Computed values

| crystal | case | functional | remark | intrinsic-atomic-orbital (IAO) charge of O (ground state) [e] |
|---|---|---|---|---|
| SiO2 on Ge(001) | O atom (bonded to 2 Si at 1.62 Å with an angle of 127°; 5.0 Å into the amorphous SiO2 from the interface) in a stack | hybrid DFT (HSE06) | one small model of the interface | -0.93 |